DFT results

r2SCAN+rVV10 predicts that the etch step (*O)SiCl3 + HF(g) → *OH + SiCl3F(g) (HF breaking the last Si-O back bond; once the site has reacted with 2 HCl) on Cl-terminated α-cristobalite SiO<sub>2</sub>(101) (4.9 Cl nm⁻²) (lateral cell size: 1.63 nm²) (remark: not checked against measurements) has a reactant adsorption energy (negative if bound) of -0.37 eV, an energy of the separated products relative to the separated reactants of -0.07 eV, an energy of the separated products relative to the separated reactants for the best site found of -0.14 eV, a relative energy of the adsorbed product state (separated reactants = 0) of -0.44 eV and an E<sub>des</sub> of the gaseous product of 0.37 eV.
HSE06-D3(BJ)//r2SCAN+rVV10 predicts that the reaction Ga(CH3)3(g) → Ga(CH3)2* + CH3* (dissociative adsorption; Ga(CH3)2 goes to the Ge rest atom and CH3 to the Ge adatom) at an adatom and the nearest rest atom (bare Ge and bare Ge) on clean Ge(111)-2×2 with adatoms (1.66 nm² cell) (remark: not checked against measurements) has an adsorption energy before reaction (negative if bound) of -0.95 eV and a reaction energy from separated reactants to product of -1.67 eV.